Crystal & System & Functional & Remark & C_Q(⁷¹Ga) [MHz] \\
\hline
low-density a-InGaZnO4 (ρ = 5.24 g/cm³) & Ga atom (bonded to 4 O at 1.80 to 1.88 Å), defect-free, quenched sample 8 & LAK on r2SCAN geometries & such values missed their lab check; a learned potential made the glass; the sign means little, as η is near 1 & 16.6 \\